First-principles data

crystal; case; theory; remark; result
Si dangling bond backed by two O and one Si near the SiO2/Si(110) interface; 1.4 Å into the amorphous SiO2 from interface 1, total charge 0, reaction: Si• + NH3 → Si-NH2 + H; LC-ωPBE; "one path at one site in one model; the released atom ends up bonded, not free; an end point may not be fully relaxed; more than one step, with one saddle converged; not checked against measurements"; forward activation energy 0.20 eV
regular Zn-O bond near the boundary between an amorphous SiO2 layer and its amorphous InGaZnO4 underlayer (model 2); 0.1 Å into the amorphous SiO2 from interface 1, total charge 0, reaction: Zn-O + H2 → Zn-H + H-O; DFT-r2SCAN; "one path at one site in one model; may include a change elsewhere in the stack; not checked against measurements"; "forward activation energy 1.46 eV; reverse barrier 1.29 eV; reaction energy ΔE_r (E_FS − E_IS) 0.17 eV"
C DB with three Si nearest neighbours near the interface of SiO2/4H-SiC, polar faces; 0.8 Å into the 4H-SiC from interface 2, the C face, (000-1), of 4H-SiC against SiO2, total charge 0, reaction: C• + NH3 → C-NH2 + H; HISS; "one path at one site in one model; not checked against measurements"; "forward activation energy 3.69 eV; reverse barrier 1.28 eV; reaction energy ΔE_r (E_FS − E_IS) 2.41 eV"
a-HfO2/a-InGaZnO4 interface with a nearby oxygen vacancy; 0.1 Å into the amorphous InGaZnO4 from interface 2, total charge +2, reaction: H in the O vacancy + H on a nearby anion → the vacancy + H2; HISS; "one path at one site in one model; the reactants have a lower arrangement; not checked against measurements"; "forward activation energy 0.78 eV; reaction energy ΔE_r (E_FS − E_IS) 0.63 eV"